compound; space group; theory; superconducting Tc for a Coulomb pseudopotential of 0.10 [K]; superconducting Tc for a Coulomb pseudopotential of 0.16 [K]
MgRhB; P6_222, #180; DFT-r2SCAN; 4.1; 1.7
NbB3; C2/c, #15; DFT-PBEsol; 1.7; 0.24
HfZr2N3; P-3m1, #164; DFT-r2SCAN; 16; 10
BaNb4O6; P4/mmm, #123; DFT-r2SCAN; 0.00; 0.00
La2ZrPd9; P4/mmm, #123; DFT-r2SCAN; 0.00; 0.00
YNiGe; Pnma, #62; DFT-r2SCAN; 1.0; 0.18
scandium monogermanide; I4_1/amd, #141; DFT-r2SCAN; 1.1; 0.18
Y2Cu2Te; P-6m2, #187; DFT-r2SCAN; 0.56; 0.00
Pt3Te2; R32, #155; PBEsol with spin–orbit coupling; 0.00; 0.00
CaAuBi; F-43m, #216; DFT-r2SCAN; 0.00; 0.00
IrSb; P63/mmc; PBEsol with spin–orbit coupling; 5.7; 3.7
Ni2Si; P-62m; DFT-r2SCAN; 0.00; 0.00
Ba2PtCu; R3m; DFT-r2SCAN; 0.13; 0.00
Ta5Mo4Mn; P4/mmm, #123; PBEsol with spin–orbit coupling; 0.00; 0.00
Hf3Rh2In3; P-62m, #189; PBEsol with spin–orbit coupling; 0.19; 0.00
YTe2; P4/nmm, #129; PBEsol with spin–orbit coupling; 0.73; 0.15
Zr4Al3; P6/mmm, #191; DFT-r2SCAN; 0.00; 0.00
Ba3Al2Sn2; Immm, #71; DFT-r2SCAN; 0.00; 0.00
YCuGe; P6_3/mmc, #194; DFT-r2SCAN; 0.17; 0.00
Pd5InSe; P4/mmm, #123; DFT-r2SCAN; 0.19; 0.00
Heusler YPd2Sn; -; DFT-r2SCAN; 6.9; 5.5
zirconium diphosphide; Pnma, #62; DFT-r2SCAN; 0.00; 0.00
YIrSi3; I4mm, #107; DFT-r2SCAN; 0.95; 0.14
ScIr3B; Pm-3m, #221; DFT-r2SCAN; 0.43; 0.00